formula; space group; case; theory; remark; result
Sc4TiO4; I4/m; on the lattice of Sc4TiN4; DFT (r2SCAN); -; "mean NN distance 2.213 Å; mean O-site bond distance (CN = 6) 2.230 Å"
intermetallic SrMgAl4; P6/mmm; on the lattice of SrMgGa4; DFT (r2SCAN); -; "mean NN distance 2.806 Å; mean Al-site bond distance (CN = 10) 2.988 Å"
beta-Si3N4; -; +3.38% shear strain between [0001] and [1-100]; DFT (r2SCAN); -; "mean NN distance 1.731 Å; smallest first-neighbour distance of nitrogen 1.730 Å; maximum distance from N to its first-shell neighbors 1.740 Å"
ZrNbSi; Ima2; on the lattice of ZrWSi; DFT (r2SCAN); -; "mean NN distance 2.628 Å; mean Nb-site bond distance (CN = 4) 2.656 Å"
intermetallic W2NiAl3; R-3m; on the lattice of Ta2NiAl3; DFT (r2SCAN); -; "mean NN distance 2.571 Å; mean W-site bond distance (CN = 16) 2.958 Å"
CaV2O6 (calcium vanadium oxide); C2/m; +1% uniaxial strain along [001], other dimensions held; DFT (r2SCAN); -; "mean NN distance 1.776 Å; smallest first-neighbour distance of oxygen 1.622 Å; maximum distance from O to its first-shell neighbors 1.992 Å"
In2AlSb3; P3m1; on the lattice of In2GaSb3; DFT (r2SCAN); -; "mean NN distance 2.749 Å; mean Al-site bond distance (CN = 4) 2.723 Å"
W4AlGe; I422; on the lattice of Ta4AlGe; DFT (r2SCAN); -; "mean NN distance 2.626 Å; mean W-site bond distance (CN = 15) 3.067 Å"
LaAu2ZnSi; I-4m2; on the lattice of LaAu2ZnAl; DFT (r2SCAN); -; "mean NN distance 2.731 Å; mean Si-site bond distance (CN = 4) 2.575 Å"
CdHg2STe2; Cm; on the lattice of Hg2ZnSTe2; DFT (r2SCAN); -; "mean NN distance 2.590 Å; mean first-shell distance at the Cd site 2.480 Å"
MgBe2P2 (magnesium beryllium phosphide); P-3m1; on the lattice of MgBe2As2; DFT (r2SCAN); -; "mean NN distance 2.381 Å; mean P-site bond distance (CN = 4) 2.282 Å"
Ca2PBr; R-3m; on the lattice of Ca2PI; DFT (PBEsol); -; "mean NN distance 2.963 Å; mean Br-site bond distance (CN = 6) 3.303 Å"
Cu2YGaSe4 (copper yttrium gallium selenide); I-42m; on the lattice of Cu2InGaSe4; DFT (r2SCAN); -; "mean NN distance 2.437 Å; mean Y-site bond distance (CN = 4) 2.706 Å"
ZnHf4InC2 (zinc hafnium indium carbide); P-6m2; on the lattice of MgHf4InC2; DFT (r2SCAN); -; "mean NN distance 2.504 Å; mean Zn-site bond distance (CN = 12) 3.206 Å"
Cd2Zn3SSe4; R3m; -4.5% biaxial strain in the (11-20) plane, other dimensions held; hybrid DFT (HSE06); -; "mean NN distance 2.393 Å; smallest first-neighbour distance of sulfur 2.279 Å; maximum distance from S to its first-shell neighbors 2.467 Å"
antifluorite Li2O; -; +1% uniaxial strain along [001], other dimensions held; DFT (PBEsol); -; "mean NN distance 1.992 Å; smallest first-neighbour distance of lithium 1.992 Å; maximum distance from Li to its first-shell neighbors 1.992 Å"
Al2NP; Pmc21; -3% biaxial strain in the (010) plane, other dimensions held; DFT (r2SCAN); -; "mean NN distance 1.985 Å; smallest first-neighbour distance of aluminum 1.876 Å; maximum distance from Al to its first-shell neighbors 1.932 Å"
ordered Sn0.5Ge0.5; Pmna; +2% uniaxial strain along [010], other dimensions held; DFT (r2SCAN); -; "mean NN distance 2.592 Å; smallest first-neighbour distance of tin 2.680 Å; maximum distance from Sn to its first-shell neighbors 2.853 Å"
BaPbTe2 (barium lead telluride); R-3m; on the lattice of SrPbTe2; DFT (r2SCAN); -; "mean NN distance 3.281 Å; mean Ba-site bond distance (CN = 6) 3.398 Å"
intermetallic TiRhPdAg; Pmmm; on the lattice of ZrRhPdAg; DFT (r2SCAN); -; "mean NN distance 2.754 Å; mean Ti-site bond distance (CN = 12) 2.852 Å"
intermetallic FeNi2Cu; P4/mmm; on the lattice of FePd2Cu; DFT (r2SCAN); -; "mean NN distance 2.601 Å; mean Ni-site bond distance (CN = 12) 2.680 Å"
CaMgZn2Al2; P-3m1; on the lattice of BaMgZn2Al2; DFT (r2SCAN); -; "mean NN distance 2.803 Å; mean Ca-site bond distance (CN = 14) 3.547 Å"
Al5NP3As; R3m; on the lattice of Ga5NP3As; DFT (r2SCAN); -; "mean NN distance 2.237 Å; mean first-shell distance at the Al site 2.299 Å"
Li2Rb2GeO4; C2/m; on the lattice of Rb2Li2PbO4; DFT (r2SCAN); -; "mean NN distance 2.119 Å; mean Ge-site bond distance (CN = 6) 2.066 Å"
Pt3Ag2Cu; P-3m1; +2% uniaxial strain along [11-20], other dimensions held; DFT (r2SCAN); -; "mean NN distance 2.704 Å; smallest first-neighbour distance of platinum 2.625 Å; maximum distance from Pt to its first-shell neighbors 2.903 Å"
In2Al2NAs3; P3m1; on the lattice of In2Al2NP3; DFT (r2SCAN); -; "mean NN distance 2.297 Å; mean As-site bond distance (CN = 4) 2.420 Å"
intermetallic TiOs2Sn; Fm-3m; on the lattice of TiOs2Ge; DFT (r2SCAN); -; "mean NN distance 2.635 Å; mean Sn-site bond distance (CN = 8) 2.635 Å"
ScHBrI; P63mc; on the lattice of YHBrI; HSE06+D3; -; "mean NN distance 2.582 Å; mean Sc-site bond distance (CN = 3) 2.251 Å"
CdHgZn2S4 (cadmium mercury zinc sulfide); Cm; +1.5% uniaxial strain along [010], other dimensions held; DFT (r2SCAN); -; "mean NN distance 2.402 Å; smallest first-neighbour distance of sulfur 2.328 Å; maximum distance from S to its first-shell neighbors 2.562 Å"
cubic V3Si; -; -; DFT (r2SCAN); doubtful: the cell's symmetry or starting geometry may have kept it from a lower structure; "mean NN distance 2.408 Å; smallest first-neighbour distance of silicon 2.615 Å; maximum distance from Si to its first-shell neighbors 2.615 Å"
Fe4Y2Si3Ge; Amm2; +2.4% biaxial strain in the (001) plane, other dimensions held; DFT (r2SCAN); -; "mean NN distance 2.441 Å; smallest first-neighbour distance of silicon 2.263 Å; maximum distance from Si to its first-shell neighbors 2.274 Å"
ScRuCo2C (scandium ruthenium cobalt carbide); P4/mmm; +2% biaxial strain in the (001) plane, other dimensions held; DFT (r2SCAN); -; "mean NN distance 2.130 Å; smallest first-neighbour distance of ruthenium 2.011 Å; maximum distance from Ru to its first-shell neighbors 2.011 Å"